{"formula": "second transition state in the aqueous cleavage of the Ge-Ge bond of Ge(OGeH3)3-GeH3 (a cluster model of germanium under its native oxide) by HF", "case": "3 further explicit waters, etchant at 1 mol/L, associative path; at this point: Ge-Ge breaks", "xc": "ωB97M-V/SMD//B3LYP-D4", "Ge-Ge Wiberg bond order (bond to the leaving group)": 0.13, "net atomic charge of the germanium centre from intrinsic atomic orbitals [e]": 1.75, "IAO charge q(Ge) of the leaving atom [e]": -0.37}
{"formula": "first intermediate in the aqueous cleavage of the Ge-Ge bond of Ge(OH)F2-GeH3 (a cluster model of germanium) by HF2⁻", "case": "3 further explicit waters, etchant at 1 mol/L, associative path; at this point: adduct", "xc": "ωB97M-V/SMD//B3LYP-D4", "Ge-Ge Wiberg bond order (bond to the leaving group)": 0.91, "net atomic charge of the germanium centre from intrinsic atomic orbitals [e]": 1.44, "IAO charge q(Ge) of the leaving atom [e]": 0.26}
{"formula": "the first intermediate in the aqueous cleavage of the Ge-Ge bond of GeH(OH)2-GeH3 (a cluster model of germanium) by HF with H3O⁺", "case": "3 further explicit waters, etchant at 1 mol/L, its parts already together, associative path; at this point: adduct", "xc": "ωB97M-V/SMD//B3LYP-D4", "Ge-Ge Wiberg bond order (bond to the leaving group)": 0.94, "net atomic charge of the germanium centre from intrinsic atomic orbitals [e]": 1.05, "IAO charge q(Ge) of the leaving atom [e]": 0.26, "Ge-F Wiberg bond order (new bond)": 0.26}
{"formula": "intermediate in the aqueous oxidation of the Ge-Ge bond of Ge(OH)3-GeH3 (a cluster model of germanium) by H2O2 with F⁻", "case": "3 further explicit waters, etchant at 1 mol/L, its parts already together, multistep oxidation; at this point: adduct", "xc": "ωB97M-V/SMD//B3LYP-D4", "Ge-Ge Wiberg bond order (bond to the leaving group)": 0.90, "net atomic charge of the germanium centre from intrinsic atomic orbitals [e]": 1.32, "IAO charge q(Ge) of the leaving atom [e]": 0.26}
{"formula": "first intermediate in the aqueous cleavage of the Ge-Ge bond of GeH(GeH3)(OH)-GeH3 (a cluster model of germanium) by HF with H3O⁺", "case": "3 further explicit waters, etchant at 1 mol/L, its parts already together, associative path; at this point: adduct", "xc": "ωB97M-V/SMD//B3LYP-D4", "Ge-Ge Wiberg bond order (bond to the leaving group)": 0.97, "net atomic charge of the germanium centre from intrinsic atomic orbitals [e]": 0.58, "IAO charge q(Ge) of the leaving atom [e]": 0.27, "Ge-F Wiberg bond order (new bond)": 0.45}